First-principles data

zinc-blende cadmium telluride [No. 216], hydrogen–arsenic defect pair (H_i–As_Te), charge 0, atom: Te with 4 Cd at 2.78 to 2.86 Å, 3.8 Å from the defect; PBEsol ΔSCF on r2SCAN geometries (remark: such values missed their lab check, which had only other elements); Te 3d binding energy shift with respect to the pristine bulk: 0.12 eV
CuAu-I ordered InGaAs2 [P-4m2], Te on As's site next to a vacancy of In, In and Ga in alternate (001) planes (the real alloy is mostly random), charge -2, atom: Te with 2 Ga at 2.68 Å and 1 In at 2.81 Å, part of the defect; HSE06 ΔSCF on r2SCAN geometries (remark: such values missed their lab check, which had only other elements; one k-point can split like atoms by about 0.3 eV); Te 3d BE shift referenced to the tellurium-on-arsenic defect with charge +1: -1.01 eV
zinc-blende gallium arsenide [No. 216], tellurium–arsenic defect pair (TeAs–AsGa), charge +1, atom: Te with 3 Ga at 2.64 Å, part of the defect; HSE06 ΔSCF on r2SCAN geometries (remark: such values missed their lab check, which had only other elements; one k-point can split like atoms by about 0.3 eV); Te 3d BE shift referenced to the tellurium-on-arsenic defect with charge +1: -0.54 eV